First-principles data

scalar-relativistic MP2 gives a two-atom system of uncharged Na and In in free space (zero of energy at infinitely separated atoms, lowest electronic state obtained) (remark: not checked against measurements) an interaction energy at a separation of 1.1 Å of 61.74 eV, an interaction energy at a separation of 1.2 Å of 39.89 eV, an interaction energy at a separation of 1.3 Å of 26.34 eV, an interaction energy at a separation of 1.4 Å of 17.82 eV, an interaction energy at a separation of 1.5 Å of 12.33 eV and an interaction energy at a separation of 1.6 Å of 8.695 eV. scalar-relativistic LDA predicts that a two-atom system of uncharged O and Cr in free space (zero of energy at infinitely separated atoms, lowest electronic state obtained) (remark: not checked against measurements) has an interaction energy at a separation of 0.4 Å of 810.0 eV, an interaction energy at a separation of 0.45 Å of 585.4 eV, an interaction energy at a separation of 0.5 Å of 420.8 eV, an interaction energy at a separation of 0.6 Å of 215.9 eV, an interaction energy at a separation of 0.7 Å of 112.8 eV and an interaction energy at a separation of 0.8 Å of 60.31 eV. scalar-relativistic Hartree-Fock predicts that an isolated pair of neutral Cl and Cd atoms (lowest electronic state found, relative to the separate atoms) (remark: not checked against measurements) has an interaction energy at a separation of 0.7 Å of 525.6 eV, an interaction energy at a separation of 0.8 Å of 313.1 eV, an interaction energy at a separation of 0.9 Å of 192.0 eV, an interaction energy at a separation of 1 Å of 122.4 eV, an interaction energy at a separation of 1.1 Å of 80.64 eV and an interaction energy at a separation of 1.2 Å of 54.02 eV. scalar-relativistic PBE0 gives a two-atom system of uncharged Ca and Cs in free space (zero of energy at infinitely separated atoms, lowest electronic state obtained) (remark: not checked against measurements) an interaction energy at a separation of 3.25 Å of 0.524 eV, an interaction energy at a separation of 3.5 Å of 0.332 eV, an interaction energy at a separation of 3.75 Å of 0.070 eV and an interaction energy at a separation of 4 Å of -0.089 eV. scalar-relativistic PBE0 gives a two-atom system of uncharged Ti and Ni in free space (zero of energy at infinitely separated atoms, lowest electronic state obtained) (remark: not checked against measurements) an interaction energy at a separation of 0.2 Å of 11320.7 eV, an interaction energy at a separation of 0.25 Å of 6883.0 eV, an interaction energy at a separation of 0.3 Å of 4411.0 eV, an interaction energy at a separation of 0.35 Å of 2980.8 eV, an interaction energy at a separation of 0.4 Å of 2109.2 eV and an interaction energy at a separation of 0.45 Å of 1534.2 eV. scalar-relativistic LDA predicts that a two-atom system of uncharged K and Mn in free space (zero of energy at infinitely separated atoms, lowest electronic state obtained) (remark: not checked against measurements) has an interaction energy at a separation of 3 Å of -0.551 eV and an interaction energy at a separation of 3.25 Å of -0.627 eV. scalar-relativistic Hartree-Fock predicts that an isolated pair of neutral Mo and Ag atoms (lowest electronic state found, relative to the separate atoms) (remark: not checked against measurements) has an interaction energy at a separation of 1.3 Å of 59.07 eV, an interaction energy at a separation of 1.4 Å of 40.81 eV, an interaction energy at a separation of 1.5 Å of 28.21 eV, an interaction energy at a separation of 1.6 Å of 19.63 eV, an interaction energy at a separation of 1.8 Å of 9.691 eV and an interaction energy at a separation of 2 Å of 4.505 eV. scalar-relativistic PBE0 gives a neutral Fe atom interacting with a second neutral Fe atom in vacuum (zero of energy at infinitely separated atoms, lowest electronic state obtained) (remark: not checked against measurements) an interaction energy at a separation of 1.2 Å of 18.44 eV, an interaction energy at a separation of 1.3 Å of 11.01 eV, an interaction energy at a separation of 1.4 Å of 6.984 eV, an interaction energy at a separation of 1.5 Å of 4.389 eV, an interaction energy at a separation of 1.6 Å of 2.725 eV and an interaction energy at a separation of 1.8 Å of 0.548 eV. scalar-relativistic MP2 gives a two-atom system of uncharged Mg and Xe in free space (zero of energy at infinitely separated atoms, lowest electronic state obtained) (remark: not checked against measurements) an interaction energy at a separation of 0.5 Å of 1237.1 eV, an interaction energy at a separation of 0.6 Å of 736.5 eV, an interaction energy at a separation of 0.7 Å of 457.6 eV, an interaction energy at a separation of 0.8 Å of 284.9 eV, an interaction energy at a separation of 0.9 Å of 182.2 eV and an interaction energy at a separation of 1 Å of 121.4 eV. scalar-relativistic PBE0 gives a two-atom system of uncharged Be and Ti in free space (zero of energy at infinitely separated atoms, lowest electronic state obtained) (remark: not checked against measurements) an interaction energy at a separation of 0.07 Å of 11168.6 eV, an interaction energy at a separation of 0.1 Å of 6603.1 eV, an interaction energy at a separation of 0.125 Å of 4651.9 eV, an interaction energy at a separation of 0.15 Å of 3449.4 eV, an interaction energy at a separation of 0.2 Å of 2071.1 eV and an interaction energy at a separation of 0.25 Å of 1320.9 eV. scalar-relativistic ωB97M-V gives a two-atom system of uncharged Ag and Pt in free space (zero of energy at infinitely separated atoms, lowest electronic state obtained) (remark: not checked against measurements; lacks spin-orbit coupling, which matters here) an interaction energy at a separation of 1.1 Å of 178.8 eV, an interaction energy at a separation of 1.2 Å of 115.6 eV, an interaction energy at a separation of 1.3 Å of 74.61 eV, an interaction energy at a separation of 1.4 Å of 47.88 eV, an interaction energy at a separation of 1.5 Å of 30.50 eV and an interaction energy at a separation of 1.6 Å of 19.07 eV. scalar-relativistic r²SCAN gives an isolated pair of neutral Y and Ta atoms (lowest electronic state found, relative to the separate atoms) (remark: not checked against measurements; lacks spin-orbit coupling, which matters here) an interaction energy at a separation of 1.1 Å of 138.4 eV, an interaction energy at a separation of 1.2 Å of 87.89 eV, an interaction energy at a separation of 1.3 Å of 56.00 eV, an interaction energy at a separation of 1.4 Å of 34.90 eV, an interaction energy at a separation of 1.5 Å of 21.03 eV and an interaction energy at a separation of 1.6 Å of 12.07 eV. scalar-relativistic PBE0 predicts that a two-atom system of uncharged Sc and Sn in free space (zero of energy at infinitely separated atoms, lowest electronic state obtained) (remark: not checked against measurements) has an interaction energy at a separation of 0.6 Å of 1026.8 eV, an interaction energy at a separation of 0.7 Å of 595.4 eV, an interaction energy at a separation of 0.8 Å of 366.5 eV, an interaction energy at a separation of 0.9 Å of 237.3 eV, an interaction energy at a separation of 1 Å of 159.0 eV and an interaction energy at a separation of 1.1 Å of 108.3 eV. scalar-relativistic Hartree-Fock predicts that a two-atom system of uncharged O and Hg in free space (zero of energy at infinitely separated atoms, lowest electronic state obtained) (remark: not checked against measurements) has an interaction energy at a separation of 1.8 Å of 1.762 eV and an interaction energy at a separation of 2 Å of 0.872 eV. scalar-relativistic MP2 predicts that a two-atom system of uncharged K and Zn in free space (zero of energy at infinitely separated atoms, lowest electronic state obtained) (remark: not checked against measurements) has an interaction energy at a separation of 1.8 Å of 5.993 eV, an interaction energy at a separation of 2 Å of 3.649 eV, an interaction energy at a separation of 2.2 Å of 2.193 eV, an interaction energy at a separation of 2.4 Å of 1.287 eV, an interaction energy at a separation of 2.6 Å of 0.728 eV and an interaction energy at a separation of 2.8 Å of 0.392 eV. scalar-relativistic PBE0 predicts that an isolated pair of neutral Ti and Br atoms (lowest electronic state found, relative to the separate atoms) (remark: not checked against measurements) has an interaction energy at a separation of 0.6 Å of 744.5 eV, an interaction energy at a separation of 0.7 Å of 458.0 eV, an interaction energy at a separation of 0.8 Å of 292.3 eV, an interaction energy at a separation of 0.9 Å of 187.4 eV, an interaction energy at a separation of 1 Å of 120.3 eV and an interaction energy at a separation of 1.1 Å of 78.16 eV. scalar-relativistic CCSD(T) gives a two-atom system of uncharged Co and Os in free space (zero of energy at infinitely separated atoms, lowest electronic state obtained) (remark: not checked against measurements; lacks spin-orbit coupling, which matters here) an interaction energy at a separation of 1 Å of 137.4 eV, an interaction energy at a separation of 1.1 Å of 80.98 eV, an interaction energy at a separation of 1.2 Å of 47.36 eV, an interaction energy at a separation of 1.3 Å of 27.39 eV, an interaction energy at a separation of 1.4 Å of 15.66 eV and an interaction energy at a separation of 1.5 Å of 8.867 eV. scalar-relativistic CCSD(T) gives a two-atom system of uncharged Cu and Pt in free space (zero of energy at infinitely separated atoms, lowest electronic state obtained) (remark: not checked against measurements; lacks spin-orbit coupling, which matters here; less sure, as one determinant describes the pair poorly) an interaction energy at a separation of 1.3 Å of 38.94 eV and an interaction energy at a separation of 1.4 Å of 23.58 eV. scalar-relativistic MP2 gives an isolated pair of neutral S and Ar atoms (lowest electronic state found, relative to the separate atoms) (remark: not checked against measurements) an interaction energy at a separation of 2.2 Å of 1.428 eV, an interaction energy at a separation of 2.4 Å of 0.826 eV, an interaction energy at a separation of 2.6 Å of 0.401 eV, an interaction energy at a separation of 2.8 Å of 0.180 eV, an interaction energy at a separation of 3 Å of 0.069 eV and an interaction energy at a separation of 3.25 Å of 0.008 eV. scalar-relativistic MP2 predicts that a two-atom system of uncharged C and Sb in free space (zero of energy at infinitely separated atoms, lowest electronic state obtained) (remark: not checked against measurements; the basis may hold a barely bound electron too tightly) has an interaction energy at a separation of 0.15 Å of 10053.1 eV. scalar-relativistic ωB97M-V gives an isolated pair of neutral Sb and Bi atoms (lowest electronic state found, relative to the separate atoms) (remark: not checked against measurements; lacks spin-orbit coupling, which matters here) an interaction energy at a separation of 1.2 Å of 155.9 eV, an interaction energy at a separation of 1.3 Å of 101.9 eV, an interaction energy at a separation of 1.4 Å of 67.17 eV, an interaction energy at a separation of 1.5 Å of 44.28 eV, an interaction energy at a separation of 1.6 Å of 28.90 eV and an interaction energy at a separation of 1.8 Å of 11.19 eV. scalar-relativistic Hartree-Fock predicts that a two-atom system of uncharged Mg and Pt in free space (zero of energy at infinitely separated atoms, lowest electronic state obtained) (remark: not checked against measurements) has an interaction energy at a separation of 0.6 Å of 764.0 eV, an interaction energy at a separation of 0.7 Å of 451.6 eV and an interaction energy at a separation of 0.8 Å of 278.0 eV. scalar-relativistic ωB97M-V predicts that a two-atom system of uncharged W and Au in free space (zero of energy at infinitely separated atoms, lowest electronic state obtained) (remark: not checked against measurements) has an interaction energy at a separation of 1 Å of 311.8 eV. scalar-relativistic PBE0 gives a two-atom system of uncharged H and Ca in free space (zero of energy at infinitely separated atoms, lowest electronic state obtained) (remark: not checked against measurements) an interaction energy at a separation of 0.05 Å of 4120.5 eV, an interaction energy at a separation of 0.07 Å of 2638.4 eV, an interaction energy at a separation of 0.1 Å of 1579.9 eV, an interaction energy at a separation of 0.125 Å of 1120.4 eV, an interaction energy at a separation of 0.15 Å of 836.9 eV and an interaction energy at a separation of 0.2 Å of 519.6 eV.